crystal, space group, theory, ΔH_f [eV atom⁻¹]
Pt5Zn2Si, Pbam, r²SCAN, -0.61